1. AlRbSiO4 [P63]: HSE06 computed direct gap Eg^dir 6.43 eV, computed Eg^SOC 6.38 eV
2. LuHS [P-6m2]: r²SCAN computed direct gap Eg^dir 2.42 eV
3. Zn4Er8Ba5O21 [I4/m]: HSE06 (remark: 4f levels left out) computed direct gap Eg^dir 4.99 eV
4. CrBiAsO6 [C2]: HSE06 computed direct gap Eg^dir 1.84 eV, computed Eg^SOC 1.72 eV